Simulation summary

| compound | space group | method | remark | result | lab value |
|---|---|---|---|---|---|
| Nb₂AsP | #7 | PBEsol | - | isotropic shear modulus μ (Hill approximation) 107.7 GPa; isotropic Young's modulus in the Voigt–Reuss–Hill (VRH) scheme 271.7 GPa; maximum phonon frequency at Γ (simulation cell) 375.4 1/cm; NbAs–NbP mixing energy (I41md endmembers as reference) 17.64 meV/atom; ν_H 0.262; aggregate compressional wave velocity V_P 6.710 km s⁻¹ | - |
| CsRbSe2 | Pmc21 | PET-OMAD-S+D3(BJ) (machine-learned potential) | - | isotropic shear modulus μ (Hill approximation) 13.28 GPa; isotropic Young's modulus in the Voigt–Reuss–Hill (VRH) scheme 33.03 GPa; ν_H 0.243; aggregate compressional wave velocity V_P 2.814 km s⁻¹; transverse sound velocity v_t of the polycrystalline aggregate 1.640 km s⁻¹; Debye characteristic temperature from elastic data 171.3 K | - |
| Sc₂HfWO | #123 | CHGNet 0.3.0 (machine-learned potential) | - | isotropic shear modulus μ (Hill approximation) 25.59 GPa; isotropic Young's modulus in the Voigt–Reuss–Hill (VRH) scheme 71.66 GPa; elastic constant C11 167.9 GPa; elastic constant C12 74.54 GPa; elastic constant C13 113.9 GPa; elastic constant C33 138.4 GPa | - |
| MoSi2C3 | P3m1 | PET-OMat-S (machine-learned potential) | - | isotropic shear modulus μ (Hill approximation) 94.93 GPa; isotropic Young's modulus in the Voigt–Reuss–Hill (VRH) scheme 246.9 GPa; elastic constant C11 356.7 GPa; elastic constant C12 116.5 GPa; elastic constant C13 122.6 GPa; elastic constant C33 426.7 GPa | - |
| Cd₄Hg₂S₄TeSe | #1 | PBEsol | doubtful: it relaxed to a cell whose proportions differ from the given one's by over 8% | isotropic shear modulus μ (Hill approximation) 15.98 GPa; isotropic Young's modulus in the Voigt–Reuss–Hill (VRH) scheme 43.72 GPa; maximum phonon frequency at Γ (simulation cell) 282.5 1/cm; Cd₂HgS₂Te–Cd₂HgS₂Se mixing energy (Cm endmembers as reference) 2.050 meV/atom; ν_H 0.368; aggregate compressional wave velocity V_P 3.537 km s⁻¹ | - |
| CdHg₂Zn₂Te₅ | #44 | Stillinger-Weber (force field) | - | isotropic shear modulus μ (Hill approximation) 17.61 GPa; isotropic Young's modulus in the Voigt–Reuss–Hill (VRH) scheme 46.91 GPa; ν_H 0.332; aggregate compressional wave velocity V_P 3.219 km s⁻¹; transverse sound velocity v_t of the polycrystalline aggregate 1.614 km s⁻¹; Debye characteristic temperature from elastic data 170.7 K | - |
| Ge₂SeTe | #160 | LDA | - | isotropic shear modulus μ (Hill approximation) 17.23 GPa; isotropic Young's modulus in the Voigt–Reuss–Hill (VRH) scheme 45.07 GPa; elastic constant C11 84.19 GPa; elastic constant C12 32.82 GPa; elastic constant C13 22.94 GPa; elastic constant C33 46.01 GPa | - |
| Ag2Al2STe3 | C2 | PET-OMAD-S (machine-learned potential) | - | isotropic shear modulus μ (Hill approximation) 17.31 GPa; isotropic Young's modulus in the Voigt–Reuss–Hill (VRH) scheme 46.52 GPa; ν_H 0.343; aggregate compressional wave velocity V_P 3.736 km s⁻¹; transverse sound velocity v_t of the polycrystalline aggregate 1.825 km s⁻¹; Debye characteristic temperature from elastic data 202.6 K | - |
| MgLu₂GeO₆ | #146 | PBEsol | - | isotropic shear modulus μ (Hill approximation) 77.74 GPa; isotropic Young's modulus in the Voigt–Reuss–Hill (VRH) scheme 195.8 GPa; elastic constant C11 298.9 GPa; elastic constant C12 138.0 GPa; elastic constant C13 69.45 GPa | - |
| Mg₃Y₂Lu | #123 | MACE-MPA-0 (machine-learned potential) | - | isotropic shear modulus μ (Hill approximation) 26.19 GPa; isotropic Young's modulus in the Voigt–Reuss–Hill (VRH) scheme 65.60 GPa; elastic constant C11 61.58 GPa; elastic constant C12 35.59 GPa; elastic constant C13 35.35 GPa; elastic constant C33 61.94 GPa | - |
| AlGeP | P3m1 | PET-MAD-S 1.6 (machine-learned potential) | - | isotropic shear modulus μ (Hill approximation) 43.49 GPa; isotropic Young's modulus in the Voigt–Reuss–Hill (VRH) scheme 109.3 GPa; elastic constant C11 140.3 GPa; elastic constant C12 47.10 GPa; elastic constant C13 35.73 GPa; elastic constant C33 154.7 GPa | - |
| Ga₃Al₃Sb₄As₂ | #156 | PET-OMat-S (machine-learned potential) | - | isotropic shear modulus μ (Hill approximation) 30.81 GPa; isotropic Young's modulus in the Voigt–Reuss–Hill (VRH) scheme 76.87 GPa; elastic constant C11 96.74 GPa; elastic constant C12 30.80 GPa; elastic constant C13 23.87 GPa; elastic constant C33 106.3 GPa | - |
| Ba₂PdH₄ | #139 | PBEsol | - | isotropic shear modulus μ (Hill approximation) 12.14 GPa; isotropic Young's modulus in the Voigt–Reuss–Hill (VRH) scheme 32.57 GPa; elastic constant C11 68.05 GPa; elastic constant C12 19.12 GPa; elastic constant C13 20.59 GPa | - |
| V6NiPt | Pm-3 | PET-OMat-S (machine-learned potential) | - | isotropic shear modulus μ (Hill approximation) 88.93 GPa; isotropic Young's modulus in the Voigt–Reuss–Hill (VRH) scheme 232.3 GPa; elastic constant C11 374.5 GPa; elastic constant C12 111.8 GPa; elastic constant C44 68.19 GPa; ν_H 0.306 | - |
| Y₂PdAg | #123 | PET-OMat-S (machine-learned potential) | - | isotropic shear modulus μ (Hill approximation) 25.79 GPa; isotropic Young's modulus in the Voigt–Reuss–Hill (VRH) scheme 69.31 GPa; elastic constant C11 94.36 GPa; elastic constant C12 66.05 GPa; elastic constant C13 57.69 GPa; elastic constant C33 114.5 GPa | - |
| LuSc₃N₄ | #123 | PET-OMAD-S (machine-learned potential) | - | isotropic shear modulus μ (Hill approximation) 159.8 GPa; isotropic Young's modulus in the Voigt–Reuss–Hill (VRH) scheme 375.8 GPa; elastic constant C11 417.9 GPa; elastic constant C12 82.11 GPa; elastic constant C13 83.49 GPa; elastic constant C33 406.9 GPa | - |
| BTaO4 | I41/amd | PBEsol | - | isotropic shear modulus μ (Hill approximation) 165.4 GPa; isotropic Young's modulus in the Voigt–Reuss–Hill (VRH) scheme 417.6 GPa; elastic constant C11 590.6 GPa; elastic constant C12 42.88 GPa; elastic constant C13 187.5 GPa | - |
| K₂CdThTeS₃ | #6 | PET-MAD-S 1.6+D3(BJ) (machine-learned potential) | - | isotropic shear modulus μ (Hill approximation) 19.00 GPa; isotropic Young's modulus in the Voigt–Reuss–Hill (VRH) scheme 48.16 GPa; maximum phonon frequency at Γ (simulation cell) 295.8 1/cm; K₂CdThTe₄–K₂CdThS₄ mixing energy (P2/m endmembers as reference) -8.341 meV/atom; ν_H 0.268; aggregate compressional wave velocity V_P 3.575 km s⁻¹ | - |
| BaPtTe | #109 | HSE06 | - | isotropic shear modulus μ (Hill approximation) 27.00 GPa; isotropic Young's modulus in the Voigt–Reuss–Hill (VRH) scheme 71.12 GPa; elastic constant C11 104.6 GPa; elastic constant C12 31.02 GPa; elastic constant C13 46.81 GPa; elastic constant C33 133.3 GPa | - |
| HfMgAl₂ | #123 | PET-OMat-S (machine-learned potential) | - | isotropic shear modulus μ (Hill approximation) 64.58 GPa; isotropic Young's modulus in the Voigt–Reuss–Hill (VRH) scheme 156.0 GPa; elastic constant C11 157.5 GPa; elastic constant C12 47.80 GPa; elastic constant C13 55.18 GPa; elastic constant C33 170.8 GPa | - |
| TiNbSi₂ | #12 | PET-MAD-S 1.6 (machine-learned potential) | - | isotropic shear modulus μ (Hill approximation) 54.25 GPa; isotropic Young's modulus in the Voigt–Reuss–Hill (VRH) scheme 143.8 GPa; ν_H 0.325; aggregate compressional wave velocity V_P 6.241 km s⁻¹; transverse sound velocity v_t of the polycrystalline aggregate 3.177 km s⁻¹; Debye characteristic temperature from elastic data 427.8 K | - |
| Ca2Pd3Si | R-3m | PET-OMat-S (machine-learned potential) | - | isotropic shear modulus μ (Hill approximation) 33.88 GPa; isotropic Young's modulus in the Voigt–Reuss–Hill (VRH) scheme 90.33 GPa; elastic constant C11 149.8 GPa; elastic constant C12 55.79 GPa; elastic constant C13 58.45 GPa; elastic constant C33 167.6 GPa | - |
| AgSbSe | #62 | PBEsol | - | isotropic shear modulus μ (Hill approximation) 10.97 GPa; isotropic Young's modulus in the Voigt–Reuss–Hill (VRH) scheme 30.48 GPa; ν_H 0.390; aggregate compressional wave velocity V_P 3.180 km s⁻¹; transverse sound velocity v_t of the polycrystalline aggregate 1.352 km s⁻¹; Debye characteristic temperature from elastic data 149.0 K | - |
| MgHgSi₂Sb₄ | #82 | PET-OMAD-S (machine-learned potential) | - | isotropic shear modulus μ (Hill approximation) 18.55 GPa; isotropic Young's modulus in the Voigt–Reuss–Hill (VRH) scheme 49.20 GPa; elastic constant C11 64.21 GPa; elastic constant C12 39.66 GPa; elastic constant C13 39.42 GPa; elastic constant C33 59.75 GPa | - |
| Mg₂TiTaN₄ | #10 | SevenNet-0 (machine-learned potential) | - | isotropic shear modulus μ (Hill approximation) 88.52 GPa; isotropic Young's modulus in the Voigt–Reuss–Hill (VRH) scheme 228.1 GPa; ν_H 0.288; aggregate compressional wave velocity V_P 6.668 km s⁻¹; transverse sound velocity v_t of the polycrystalline aggregate 3.637 km s⁻¹; Debye characteristic temperature from elastic data 554.3 K | - |
| Pb4SSe2Te | P4/mmm | GFN1-xTB (tight binding) | - | isotropic shear modulus μ (Hill approximation) 41.88 GPa; isotropic Young's modulus in the Voigt–Reuss–Hill (VRH) scheme 110.2 GPa; elastic constant C11 156.7 GPa; elastic constant C12 133.3 GPa; elastic constant C13 4.55 GPa; elastic constant C33 295.8 GPa | - |
| MgCdHgS₃ | #44 | PET-MAD-S 1.6 (machine-learned potential) | - | isotropic shear modulus μ (Hill approximation) 15.94 GPa; isotropic Young's modulus in the Voigt–Reuss–Hill (VRH) scheme 43.79 GPa; ν_H 0.374; aggregate compressional wave velocity V_P 4.032 km s⁻¹; transverse sound velocity v_t of the polycrystalline aggregate 1.811 km s⁻¹; Debye characteristic temperature from elastic data 208.9 K | - |
| Ta₂NbAu | #123 | PET-MAD-S 1.6 (machine-learned potential) | - | isotropic shear modulus μ (Hill approximation) 57.06 GPa; isotropic Young's modulus in the Voigt–Reuss–Hill (VRH) scheme 153.5 GPa; elastic constant C11 208.9 GPa; elastic constant C12 159.0 GPa; elastic constant C13 125.1 GPa; elastic constant C33 246.4 GPa | - |
| RbMg₄SbBi₂ | #123 | SevenNet-l3i5 (machine-learned potential) | - | isotropic shear modulus μ (Hill approximation) 5.42 GPa; isotropic Young's modulus in the Voigt–Reuss–Hill (VRH) scheme 14.78 GPa; elastic constant C11 28.09 GPa; elastic constant C12 11.26 GPa; elastic constant C13 13.54 GPa; elastic constant C33 28.59 GPa | - |
| Y₃AgAl₃Si₂ | #189 | PET-OMat-S (machine-learned potential) | - | isotropic shear modulus μ (Hill approximation) 49.87 GPa; isotropic Young's modulus in the Voigt–Reuss–Hill (VRH) scheme 125.7 GPa; elastic constant C11 136.7 GPa; elastic constant C12 63.74 GPa; elastic constant C13 56.28 GPa; elastic constant C33 161.1 GPa | - |
| zincblende CdS | #216 | r²SCAN | - | isotropic shear modulus μ (Hill approximation) 16.88 GPa; isotropic Young's modulus in the Voigt–Reuss–Hill (VRH) scheme 46.36 GPa; elastic constant C11 73.13 GPa; elastic constant C12 54.94 GPa; elastic constant C44 25.51 GPa | CdS (P63mc): shear modulus 15 GPa; CdS (hexagonal, P63mc): Young's modulus 42 GPa (polycrystal, 293 K) |
| Zr₄InGa | #12 | PET-OMat-S (machine-learned potential) | - | isotropic shear modulus μ (Hill approximation) 41.77 GPa; isotropic Young's modulus in the Voigt–Reuss–Hill (VRH) scheme 108.8 GPa; ν_H 0.302; aggregate compressional wave velocity V_P 4.570 km s⁻¹; transverse sound velocity v_t of the polycrystalline aggregate 2.435 km s⁻¹; Debye characteristic temperature from elastic data 290.9 K | - |